## 180° domain wall on (010) in polar orthorhombic (Pca21) HfO2, tetragonal pattern retained, half-cell shift of the polar layers, ε_a = 0% and ε_b = +3% normal to the polar axis
r2SCAN+rVV10 results
Hf mean bond length (domain interior): 2.157 angstrom
average bond length of Hf at the domain wall: 2.191 angstrom
mean Hf bond length at the transition state for domain-wall motion: 2.136 angstrom

## the 180° domain wall on (010) in polar orthorhombic (Pca21) Hf0.5Zr0.5O2, with the tetragonal pattern kept and the polar layers in register, cations ordered in planes that alternate along c, at -1% biaxial strain across the polar axis
r2SCAN+rVV10 results
Hf mean bond length (domain interior): 2.135 angstrom
Zr mean bond length (domain interior): 2.150 angstrom
average bond length of Hf at the domain wall: 2.147 angstrom
average bond length of Zr at the domain wall: 2.172 angstrom
mean Hf bond length at the transition state for domain-wall motion: 2.175 angstrom
mean Zr bond length at the transition state for domain-wall motion: 2.189 angstrom